Formula; System; Functional; Remark; Reaction energy for uptake of the ligand [eV]
ScF3(100) surface at its five-coordinated site; reaction Sc* + F* + HI(g) → ScI* + HF(g) at a top Sc atom (originally bonded to 5 F), in-plane supercell area: 1.62 nm2; r²SCAN+rVV10; not checked against measurements; 0.00
fluorinated monoclinic HfO2(-111), with 18.3 F per nm²; reaction Hf(py)* + pyridine(g) → Hf(py)2* (py = pyridine) at a top Hf atom (originally bonded to already come out onto the surface, 6.3 Å from its site, and has 6 F), in a rebuilt form of the surface, 1.31 nm² cell; r²SCAN+rVV10; "not checked against measurements; crowded by its periodic images; the surface has many rebuilt forms, and lower ones may exist; the surface is metastable, as it has a lower form"; -1.80